DFT results

At the r2SCAN+rVV10 level, tetragonal Th₂OsSn (space group P4/mmm, No. 123) shows a formation enthalpy of -0.4 eV atom⁻¹.

At the r²SCAN level, τ-MnAl shows a formation enthalpy of -0.3 eV atom⁻¹. Experimentally, MnAl (phase not stated) has a formation enthalpy of -43.4 kJ/mol.

According to rev-vdW-DF2, monoclinic GeAs has a formation enthalpy of 0.0 eV atom⁻¹.

According to r²SCAN, hexagonal ScRuGe (space group P-62m, No. 189) has a formation enthalpy of -0.9 eV atom⁻¹.

At the r2SCAN+rVV10 level, tetragonal La₂SbTe₃ (space group P4/nmm, No. 129) shows a formation enthalpy of -1.6 eV atom⁻¹.

According to r2SCAN+U+rVV10, monoclinic Co(OH)₂ (space group C2/m, No. 12) has a formation enthalpy of -1.2 eV atom⁻¹. Measurements on Co(OH)2 (phase not stated) find a formation enthalpy of -539.7 kJ/mol (precipitated).

According to r²SCAN, orthorhombic Mn₃Fe₁₃ (space group Amm2, No. 38) has a formation enthalpy of 0.1 eV atom⁻¹.

According to SCAN, B1 MgO has a formation enthalpy of -3.0 eV atom⁻¹. Experimentally, it has a formation enthalpy of -601 kJ/mol (cubic).

According to r²SCAN, ZnBe3Se4 (space group I-42m) has a formation enthalpy of -0.9 eV atom⁻¹.

At the r2SCANh level, orthorhombic KCu₂NbSe₄ (space group Ama2, No. 40) shows a formation enthalpy of -0.9 eV atom⁻¹.

According to r²SCAN, hexagonal Al₅C₃N (space group P6₃/mmc, No. 194) has a formation enthalpy of -0.5 eV atom⁻¹.

At the r²SCAN level, tetragonal MnV₂O₄ (space group I4₁/amd, No. 141) shows a formation enthalpy of -2.5 eV atom⁻¹.

According to r²SCAN, tetragonal ScTi₂Al₅ (space group I4/mmm, No. 139) has a formation enthalpy of -0.5 eV atom⁻¹.

At the r2SCAN+U+rVV10 level, monoclinic Mn₃(SeO₃)₄ (space group P2₁/c, No. 14) shows a formation enthalpy of -1.3 eV atom⁻¹.

According to r²SCAN, Rb2B12H12 (space group Fm-3) has a formation enthalpy of -0.4 eV atom⁻¹.

At the r²SCAN level, orthorhombic Cu₂HgSe₂S (space group Cmc2₁, No. 36) shows a formation enthalpy of -0.2 eV atom⁻¹.

At the r2SCAN+U level, Ruddlesden–Popper Sr₃V₂O₇ (spin-unpolarized) shows a formation enthalpy of -2.9 eV atom⁻¹.

At the r2SCAN0 level, anti-Ruddlesden-Popper Sr4Sb2O (space group I4/mmm) shows a formation enthalpy of -1.9 eV atom⁻¹.

At the r2SCAN+U level, monoclinic PbTi₂O₆ (space group C2/m, No. 12) shows a formation enthalpy of -2.5 eV atom⁻¹.

According to r²SCAN, tetragonal In₃AlP₄ (space group I-42m, No. 121) has a formation enthalpy of -0.5 eV atom⁻¹.

At the r²SCAN level, cubic Li₆O(PO₄)Br (space group F-43m, No. 216) shows a formation enthalpy of -2.3 eV atom⁻¹.

According to r²SCAN, trigonal YZr₂N₃ (space group P-3m1, No. 164) has a formation enthalpy of -2.0 eV atom⁻¹.

According to r²SCAN, tetragonal BaIn₆ (space group P4/nbm, No. 125) has a formation enthalpy of -0.3 eV atom⁻¹.

According to r2SCAN+U, ZnFe(CO3)2 (space group R-3) has a formation enthalpy of -1.6 eV atom⁻¹.

At the r²SCAN level, Pr12Ni6Tl (space group Im-3) shows a formation enthalpy of -0.2 eV atom⁻¹.

At the r²SCAN level, ScCoAl (space group Amm2) shows a formation enthalpy of -0.4 eV atom⁻¹.

According to HSE, tetragonal Ba₃Hf₂O₇ (space group I4/mmm, No. 139) has a formation enthalpy of -3.3 eV atom⁻¹.

At the r²SCAN level, Ti5CO2N2 (space group C2/m) shows a formation enthalpy of -2.1 eV atom⁻¹.

At the r2SCAN+rVV10 level, tetragonal Cu₂InGaS₄ (space group I-42m, No. 121) shows a formation enthalpy of -0.7 eV atom⁻¹.

At the r2SCAN+rVV10 level, orthorhombic BaLaAgS₃ (space group Pnma, No. 62) shows a formation enthalpy of -2.0 eV atom⁻¹.

According to GGA-PBEsol, orthorhombic CeNd₂Os₂ (space group Immm, No. 71) has a formation enthalpy of -0.1 eV atom⁻¹.

According to r2SCAN+rVV10, cubic Y₂PtSn (space group Fm-3m, No. 225) has a formation enthalpy of -0.9 eV atom⁻¹.